Calculated properties

Within DLPNO-CCSD(T)/CBS//B3LYP-D4 plus ωB97M-V/SMD solvation, the aqueous-phase reaction of HF₂⁻ and NH₄⁺ with the silicon cluster model SiH(OH)₂-SiH₃ that breaks the Si–Si bond (associative reaction path, 1 M etchant as a preformed complex, 3 added explicit waters) (remark: this method missed its lab check; in ωB97M-V/SMD it lies below a neighboring minimum, so is no barrier from that side) is found to have a Gibbs free energy of TS3 (3 H transfers) relative to the separated reactants at 25 °C of 46.3 kJ/mol. a threefold-coordinated C adatom in a hollow site, bonded to three Si and carrying a dangling bond, near SiO₂ on the polar faces of 4H-SiC (model 3) (0.5 Å into the amorphous SiO2 from interface 1, the Si face, (0001), of 4H-SiC against SiO2, total charge 0, reaction: C• + H2 → C-H + H) was studied in HISS (remark: one path at one site in one model; the reactants have a lower arrangement; the same calculation in HSE06 missed its lab check), where its E_IS − E(DB⁰) − E(H₂, gas) equals 0.36 eV. Within ωB97M-V/SMD//B3LYP-D4, the Si(NH₂)₂(OH)-NHSiH₃ + HF reaction in water (Si–N bond breaking, silicon nitride cluster model) (2 extra explicit H2O, [etchant] = 1 M, associative pathway) (remark: this method missed its lab check) is found to have a ΔG(separated reactants → reactant complex) at 25 °C of -1.5 kJ/mol, a ΔG‡(TS1) vs. separated reactants (Si–O formation, 25 °C) of 15.7 kJ/mol, a free-energy difference at 25 °C (first intermediate, an adduct, minus separated reactants) of -0.8 kJ/mol, a free energy of intermediate 2 (an adduct) with respect to the isolated reactants at 25 °C of -8.5 kJ/mol, a Gibbs free energy of the third intermediate (adduct) relative to the separated reactants at 25 °C of -35.0 kJ/mol and a G_rel (TS4, Si-F formation, 25 °C, zero at separated reactants) of 2.1 kJ/mol. tetragonal (P42/nmc) Hf0.5Zr0.5O2 with Sc on 6.25% of the cation sites and Cl on 3.12% of the anion sites (stress-free, one quasi-random Hf15Zr15Sc2O62Cl2 cell) was studied in HSE06 on r²SCAN+rVV10 geometries (remark: not checked against measurements; the tetragonal cell is distorted, and is tetragonal only on average), where its ΔE_HOMO relative to the polar Pca2_1 phase, aligned at the anions equals 0.21 eV and its CBM position referenced to the CBM of the polar Pca21 phase, using anion alignment equals 0.01 eV. Within ωB97M-V/SMD//B3LYP-D4, the H₃O⁺-assisted cleavage of the Si–N bond of Si(NH₂)₂F-N(SiH₃)₂ (a Si3N4 model cluster) by H₃PO₄ in water (associative reaction path, 1 M etchant as a preformed complex, 3 added explicit waters) (remark: this method missed its lab check) is found to have a ΔG(separated reactants → reactant complex) at 25 °C of -4.6 kJ/mol, a free-energy difference at 25 °C (first intermediate, an adduct, minus separated reactants) of -28.2 kJ/mol, a ΔG‡(TS2, H transfer) measured from the separated reactants at 25 °C of -26.7 kJ/mol, a free energy of intermediate 2 (an adduct) with respect to the isolated reactants at 25 °C of -61.8 kJ/mol, a Gibbs free energy of the third intermediate (adduct) relative to the separated reactants at 25 °C of -88.5 kJ/mol and a ΔG of adduct intermediate IM4 with respect to the separate reactants at 25 °C of -82.5 kJ/mol. Within r²SCAN+rVV10 + harmonic transition-state theory on rescaled r²SCAN geometries and vibrations, Clᵢ diffusion in Al1 C1 Ti2 [P6₃/mmc] (direction of minimum diffusion coefficient: [001]) (remark: not checked against measurements; one saddle of the network is mostly a move of host atoms, with an assumed prefactor; a lower path may have been missed; most of the impurity would be trapped at vacancies, so a measured diffusivity would be lower) is found to have a log₁₀[D(100 °C)/(m² s⁻¹)] of -74.9, a log₁₀[D(400 °C)/(m² s⁻¹)] of -44.2, a log₁₀[D(800 °C)/(m² s⁻¹)] of -30.0, a diffusion E_a (local Arrhenius slope, 400 °C) of 5.09 eV and a log₁₀[D₀/(m² s⁻¹)] at 400 °C of -6.1. Within B3LYP-D4/C-PCM with no outer waters, the uncharged aqueous species [MoO(H₂PO₄)(OH)₂(H₂O)₂] (distorted octahedral, doublet, ligand bound by 1 phosphoryl O, protonated at phosphoryl O ×2; ligand, in any protonation state: phosphate) is found to have a length of the O–H bond to the most positive H atom of 0.974 Å, a zero-point vibrational energy (ZPVE) of 312.1 kJ/mol and a CN_Mo of 6. Within binary-encounter-Bethe (BEB) theory on Hartree-Fock orbitals with an ωB97M-V threshold, gaseous Cr(C2H4)(CO)5 (name: pentacarbonyl(ethylene)chromium) (remark: not checked against measurements; its ionization threshold is unsure) is found to have a total EI cross section (50 eV) of 18.0 Å², a total EI cross section (70 eV) of 20.3 Å², a total EI cross section (100 eV) of 20.9 Å², a total EI cross section (200 eV) of 18.0 Å², a total EI cross section (500 eV) of 11.3 Å² and a total EI cross section (1000 eV) of 7.06 Å². V_O near the a-Y₂O₃/a-SiO₂ interface (d = 2.7 Å into a-Y₂O₃ from interface 1, 4 Y nearest neighbors, E_F − E_V(a-Y₂O₃) = 0, O₂-molecule chemical potential) was studied in HSE06 hybrid DFT (remark: one site in one model; a nearby site is lower; a lower state of another sort isn't counted; not checked against measurements), where its E_form(q = +1) equals 2.71 eV. Within r²SCAN+SOC, Ga1 Pt1 Sc1 [Pnma] (remark: not checked against measurements) is found to have a squared Drude plasma frequency (ħω_p)² along a of 27.4 eV², a squared Drude plasma frequency (ħω_p)² along b of 18.2 eV² and a squared Drude plasma frequency (ħω_p)² along c of 10.7 eV². Within r2SCAN meta-GGA, a Ga atom (bonded to 4 O; 2.30 Å from the defect) at interstitial H (charge -1; as a hydroxyl; nearest metals Ga at 2.3 Å, In at 2.8 Å, In at 2.8 Å, In at 2.9 Å and Ga at 2.9 Å) in amorphous In-Ga-Zn oxide (In:Ga:Zn = 2:3:1) (remark: not checked against measurements; a learned potential made the glass; metals trap two of the electrons, and in HSE06 such forms are almost never as stable as charge +1; includes a lasting rearrangement of the glass; without the cell's charged background, about 0.2 eV higher per unit of positive charge; with the core hole its sign may differ) is found to have a Ga 1s binding energy shift in the initial-state approximation, relative to the Ga mean in the pristine film of -0.03 eV and a Ga 1s BE shift (initial state only, same atom, defective minus pristine) of 0.10 eV. Within r²SCAN+rVV10, (Ca, Si)-codoped Al₀.₇₅Sc₀.₂₅N in the rocksalt structure (2.08% and 2.08% of cation sites, respectively) (zero external stress, random alloy modelled by one Al₃₄Sc₁₂SiCaN₄₈ SQS) (remark: this method missed its lab check) is found to have an energy above the wurtzite phase of 182.2 meV per formula unit. thermal ALD of HfSi on Si-terminated HfSi(210) (axes b < c < a) from Hf(N(CH3)2)3Cp, then SiCl4, then H2 (doses: 10 Pa for 2 s then 100 Pa for 10 s then 100 Pa for 10 s, with 5 s purges) was studied in a mean-field microkinetic model on r²SCAN+rVV10//rev-vdW-DF2 (worse than guessing on published processes) (remark: this model missed its lab check; the model has no sink for the precursor's carbon, so any that stays limits growth; some by-products' volatility is assumed; no growth of HfSi, with solid C favoured; that may be false, as this functional puts deposition too far uphill), where its net Hf deposition per ALD cycle at 100 °C equals 0.00 atoms/nm², its net Si deposition per ALD cycle at 100 °C equals 0.00 atoms/nm², its net Hf deposition per ALD cycle at 200 °C equals 0.00 atoms/nm² and its net Si deposition per ALD cycle at 200 °C equals 0.00 atoms/nm². P42/nmc tetragonal HfO₂, Sr on 6.25% of cation sites, compensating O vacancies on 3.12% of O sites (epitaxially strained to the (001) plane of the polar phase at 0% biaxial strain, in its own lowest-energy orientation, single Hf₃₀Sr₂O₆₂ SQS) was studied in DFT-LDA (remark: the same calculation in r2SCAN+rVV10 missed its lab check; the tetragonal cell is distorted, and is tetragonal only on average), where its energy relative to the polar o-phase (Pca2_1) film equals -5.3 meV per formula unit. Within RPBE on rescaled r²SCAN geometries, a free-standing 2.93 nm thick (100) film of TiSi [Pnma] (36 atomic layers, both faces Ti-terminated and cut 0.86 Å above the next Si layer, 300 K, current along [010]) (remark: not checked against measurements) is found to have a Sharvin conductance per unit width of 7.82 G₀/nm, a G_ballistic/A of 0.205 ×10¹⁵ S/m², a ballistic conductance per area normalized to the bulk value of 0.811 and a CRTA conductivity divided by the bulk value at identical τ of 0.543. An In atom (neighbours O at 2.09, 2.13, 2.18 and 2.24 Å; H at 1.79 Å; nearest metal Ga at 2.99 Å; 1.79 Å from the defect) at an O vacancy holding two H (charge 0; as two H on metals; the missing O was bonded to 2 In, 1 Ga and 1 Zn; nearest metals In at 2.0 Å, Ga at 2.3 Å, Zn at 2.6 Å, In at 2.6 Å and Zn at 3.5 Å) in low-density a-InGaZnO₄ (ρ = 4.75 g/cm³) was studied in LAK on r²SCAN geometries (remark: such values missed their lab check, which had only other elements; a learned potential made the glass; includes a lasting rearrangement of the glass), where its ¹¹⁵In quadrupolar coupling constant C_Q equals -93 MHz and its asymmetry parameter of the nuclear quadrupole interaction equals 0.86.